| compound | symmetry | method | energy difference E(lowest other structure found) − E(crystal) with both relaxed by an ML potential instead of DFT [meV per atom] |
|---|---|---|---|
| GeOF2 | Pna21 | a learned potential | -6 |
| MnAg2 | Immm | a learned potential | -1 |